First-principles data

With GGA-PBEsol, we obtain for orthorhombic ZnSiO3 in Imm2 (-1.2% uniaxial strain along [100]) a longest Zn bond length in the first coordination shell of 2.034 angstrom and a mean lateral strain ε_lat of 0.267 %.